cubic SnH4 (stannane) in I-43m
functional: DFT-LDA
calculated direct gap Eg,dir: 4.887 eV

trigonal ZnLiNaS2 in P3m1
functional: HSE06 hybrid DFT
formation enthalpy: -1.21 eV per atom

MgInAlTe4 in I-4, +1% uniaxial strain along [100]
functional: DFT (PBEsol)
remark: without LO-TO splitting
ω_max(Γ): 319 cm-1

orthorhombic InAl2Co4Ge in Pmmm
functional: PET-OMat-S (machine-learned potential)
isotropic aggregate VS: 2.743 km/s
Debye temperature from elastic constants: 392.2 K

cubic MnSi2 (manganese disilicide) in Fm-3m
functional: OFR2
calculated band gap: 0.00 eV

trigonal Ba2SF2 in P-3m1
functional: PET-MAD-S 1.6+D3(BJ) (machine-learned potential)
arithmetic mean of the Voigt and Reuss shear moduli: 27.74 GPa
Young's modulus (Voigt–Reuss–Hill average): 71.06 GPa
elastic modulus C11: 88.34 GPa
elastic modulus C12: 34.54 GPa
elastic modulus C13: 36.45 GPa
elastic modulus C33: 95.37 GPa

tetragonal Gd5AsSb4 in I4/mmm
functional: MACE-MPA-0 (machine-learned potential)
elastic modulus C44: 21.96 GPa
ν_VRH: 0.255
speed of sound (longitudinal, polycrystalline): 3.716 km/s
isotropic aggregate VS: 2.130 km/s
Debye temperature from elastic constants: 227.2 K

cubic Al3BN4 in P-43m, (110) plane strained biaxially by -0.5%
functional: r2SCAN meta-GGA
average volume per atom: 9.1 A^3/atom